gas-phase reaction MoCp(CO)2(NO) → Mo(CO)2(NO) + Cp by a collision-limit estimate on CCSD(T)//PBE0-D3(BJ) with Lindemann falloff (remark: not checked against measurements; a large T1 diagnostic; the program warned about an electronic state) -> log10 of an upper bound on the rate constant in s⁻¹ (300 °C, in 100 Pa of N2) -28.1
gas-phase reaction Al(CH3CH(CH2)CH3)2Cl → Al(CH3CH(CH2)CH3)(CH3CHCH2)Cl + CH3 by a collision-limit estimate on ωB97M-V//PBE0-D3(BJ) with Lindemann falloff (remark: not checked against measurements) -> log10 of an upper bound on the rate constant in s⁻¹ (300 °C, in 100 Pa of N2) -10.5
gas-phase reaction WO2 → WO + O by a collision-limit estimate on PBE0-D3(BJ) with Lindemann falloff (remark: not checked against measurements; spin-orbit coupling is treated only roughly; a ground state's spin is unsure) -> log10 of an upper bound on the rate constant in s⁻¹ (300 °C, in 100 Pa of N2) -49.2
gas-phase reaction Al(C2H5)F2 → Al(CH2)F2 + CH3 by a collision-limit estimate on r2SCAN-D4//PBE0-D3(BJ) with Lindemann falloff (remark: not checked against measurements) -> log10 of an upper bound on the rate constant in s⁻¹ (300 °C, in 100 Pa of N2) -10.2
gas-phase reaction Ir(CH2CHCHCH2)Cp → Ir(CH2CHCHCH)Cp + H by a collision-limit estimate on ωB97M(2)//PBE0-D3(BJ) with Lindemann falloff (remark: not checked against measurements) -> log10 of an upper bound on the rate constant in s⁻¹ (300 °C, in 100 Pa of N2) -20.4
gas-phase reaction SiBrCl3 → SiCl3 + Br by a collision-limit estimate on PBE0-D3(BJ) with Lindemann falloff (remark: not checked against measurements) -> log10 of an upper bound on the rate constant in s⁻¹ (300 °C, in 100 Pa of N2) -17.6
gas-phase reaction SiCl2(CH3)2 → SiCl2CH3 + CH3 by a collision-limit estimate on CCSD(T)//PBE0-D3(BJ) with Lindemann falloff (remark: not checked against measurements) -> log10 of an upper bound on the rate constant in s⁻¹ (300 °C, in 100 Pa of N2) -16.6
the gas-phase reaction CoF2 → CoF + F by a collision-limit estimate on ωB97M-V//PBE0-D3(BJ) with Lindemann falloff (remark: not checked against measurements; spin-contaminated) -> log10 of an upper bound on the rate constant in s⁻¹ (300 °C, in 100 Pa of N2) -35.7
gas-phase reaction AlH(CH3)I → AlHI + CH3 by a collision-limit estimate on ωB97M-V//PBE0-D3(BJ) with Lindemann falloff (remark: not checked against measurements) -> log10 of an upper bound on the rate constant in s⁻¹ (300 °C, in 100 Pa of N2) -14.7
gas-phase reaction AlBrCl2 → AlCl2 + Br by a collision-limit estimate on PBE0-D3(BJ) with Lindemann falloff (remark: not checked against measurements) -> log10 of an upper bound on the rate constant in s⁻¹ (300 °C, in 100 Pa of N2) -22.9
the gas-phase reaction Rh(C2H4)2Cp → Rh(C2H4)2 + Cp by a collision-limit estimate on CCSD(T)//PBE0-D3(BJ) with Lindemann falloff (remark: not checked against measurements) -> log10 of an upper bound on the rate constant in s⁻¹ (300 °C, in 100 Pa of N2) -13.6
gas-phase reaction MoOI3 → MoOI2 + I by a collision-limit estimate on r2SCAN-D4//PBE0-D3(BJ) with Lindemann falloff (remark: not checked against measurements) -> log10 of an upper bound on the rate constant in s⁻¹ (300 °C, in 100 Pa of N2) -5.7
the gas-phase reaction Cu(iPr-amd) → Cu + iPr-amd, iPr-amd: N,N'-diisopropylacetamidinate by a collision-limit estimate on ωB97M(2)//PBE0-D3(BJ) with Lindemann falloff (remark: not checked against measurements) -> log10 of an upper bound on the rate constant in s⁻¹ (300 °C, in 100 Pa of N2) -9.0
the gas-phase reaction Al(acac)Cl2 → Al(CH3)Cl2 + CH3C(O)CHCO, acac: acetylacetonate by transition-state theory on CCSD(T)//PBE0-D3(BJ) with Lindemann falloff (remark: the same calculation in ωB97M-V missed its lab check on main-group rates; the saddle lies below the separated products; a bond opens before this saddle, over an unknown barrier) -> log10 of an upper bound on the rate constant in s⁻¹ (300 °C, in 100 Pa of N2) -12.7
gas-phase reaction CH3CH(CH3)NCCHNC(CH3)CH3 → CH3C(CH3)NCHCN + CH3CHCH3 by a collision-limit estimate on ωB97M-V//PBE0-D3(BJ) with Lindemann falloff (remark: not checked against measurements) -> log10 of an upper bound on the rate constant in s⁻¹ (300 °C, in 100 Pa of N2) 3.6
the gas-phase reaction Al(N(CH3)2)2(dmap) → Al(N(CH3)2)2 + dmap, dmap: 1-dimethylamino-2-propoxide by a collision-limit estimate on ωB97M(2)//PBE0-D3(BJ) with Lindemann falloff (remark: not checked against measurements) -> log10 of an upper bound on the rate constant in s⁻¹ (300 °C, in 100 Pa of N2) -30.4
gas-phase reaction cyclo[C(CHCH3)CHCHCHCH] → cyclo[C(CHCH2)CHCHCHCH] + H by a collision-limit estimate on ωB97M(2)//PBE0-D3(BJ) with Lindemann falloff (remark: not checked against measurements) -> log10 of an upper bound on the rate constant in s⁻¹ (300 °C, in 100 Pa of N2) -14.0
the gas-phase reaction Ru(acac)2(CO)2 → Ru(acac)2(CO) + CO, acac: acetylacetonate by a collision-limit estimate on CCSD(T)//PBE0-D3(BJ) with Lindemann falloff (remark: not checked against measurements) -> log10 of an upper bound on the rate constant in s⁻¹ (300 °C, in 100 Pa of N2) 2.8
gas-phase reaction Al(CH3CH(CH2)CH3)2(EtCp) → Al(cyclo[C(CH2)CHCHCHCH])(CH3CH(CH2)CH3)2 + CH3 by a collision-limit estimate on r2SCAN-D4//PBE0-D3(BJ) with Lindemann falloff (remark: not checked against measurements) -> log10 of an upper bound on the rate constant in s⁻¹ (300 °C, in 100 Pa of N2) -6.2
gas-phase reaction WO2Cl → WOCl + O by a collision-limit estimate on ωB97M-V//PBE0-D3(BJ) with Lindemann falloff (remark: not checked against measurements) -> log10 of an upper bound on the rate constant in s⁻¹ (300 °C, in 100 Pa of N2) -46.3
gas-phase reaction CH3C(CH2)CH3 → CH3C(CH2)CH2 + H by a collision-limit estimate on ωB97M-V//PBE0-D3(BJ) with Lindemann falloff (remark: not checked against measurements) -> log10 of an upper bound on the rate constant in s⁻¹ (300 °C, in 100 Pa of N2) -16.1
gas-phase reaction CHCOH → CHCO + H by a collision-limit estimate on r2SCAN-D4//PBE0-D3(BJ) with Lindemann falloff (remark: not checked against measurements) -> log10 of an upper bound on the rate constant in s⁻¹ (300 °C, in 100 Pa of N2) -10.6
the gas-phase reaction AlFI2 → AlI2 + F by a collision-limit estimate on ωB97M(2)//PBE0-D3(BJ) with Lindemann falloff (remark: not checked against measurements) -> log10 of an upper bound on the rate constant in s⁻¹ (300 °C, in 100 Pa of N2) -42.0
the gas-phase reaction Al(CH3)ClI → Al(CH3)I + Cl by a collision-limit estimate on ωB97M(2)//PBE0-D3(BJ) with Lindemann falloff (remark: not checked against measurements) -> log10 of an upper bound on the rate constant in s⁻¹ (300 °C, in 100 Pa of N2) -28.4
the gas-phase reaction AlH2I → AlH2 + I by a collision-limit estimate on PBE0-D3(BJ) with Lindemann falloff (remark: not checked against measurements) -> log10 of an upper bound on the rate constant in s⁻¹ (300 °C, in 100 Pa of N2) -19.1
gas-phase reaction Si(CH3)3(OC(CH3)(CHC(CH3)(O))) → Si(CH3)3(OC(CH3)(CHCO)) + CH3 by a collision-limit estimate on r2SCAN-D4//PBE0-D3(BJ) with Lindemann falloff (remark: not checked against measurements) -> log10 of an upper bound on the rate constant in s⁻¹ (300 °C, in 100 Pa of N2) -10.4
the gas-phase reaction SiCl3OCH3 → SiCl3O + CH3 by a collision-limit estimate on CCSD(T)//PBE0-D3(BJ) with Lindemann falloff (remark: not checked against measurements) -> log10 of an upper bound on the rate constant in s⁻¹ (300 °C, in 100 Pa of N2) -19.0
gas-phase reaction Al(N(CH3)2)2Cl → Al(N(CH3)2)Cl + N(CH3)2 by a collision-limit estimate on r2SCAN-D4//PBE0-D3(BJ) with Lindemann falloff (remark: not checked against measurements) -> log10 of an upper bound on the rate constant in s⁻¹ (300 °C, in 100 Pa of N2) -11.7
gas-phase reaction WO2I → WOI + O by a collision-limit estimate on ωB97M-V//PBE0-D3(BJ) with Lindemann falloff (remark: not checked against measurements) -> log10 of an upper bound on the rate constant in s⁻¹ (300 °C, in 100 Pa of N2) -46.1
the gas-phase reaction Al(acac)Cl2 → AlCl2 + acac, acac: acetylacetonate by a collision-limit estimate on ωB97M(2)//PBE0-D3(BJ) with Lindemann falloff (remark: not checked against measurements) -> log10 of an upper bound on the rate constant in s⁻¹ (300 °C, in 100 Pa of N2) -32.3
gas-phase reaction NHCHCHNH → NHCHCHN + H by a collision-limit estimate on r2SCAN-D4//PBE0-D3(BJ) with Lindemann falloff (remark: not checked against measurements) -> log10 of an upper bound on the rate constant in s⁻¹ (300 °C, in 100 Pa of N2) -15.9
gas-phase reaction Ni(Me-amd)2 → NiH(Me-amd) + CH3NC(CH3)NCH2, Me-amd: N,N'-dimethylacetamidinate by transition-state theory on ωB97M(2)//ωB97M-V with Lindemann falloff (remark: the same calculation in ωB97M-V missed its lab check on main-group rates; the saddle lies below the separated products; far from the other functionals; a ground state's spin is unsure; a bond opens before this saddle, over an unknown barrier; the products need a change of spin) -> log10 of an upper bound on the rate constant in s⁻¹ (300 °C, in 100 Pa of N2) -8.2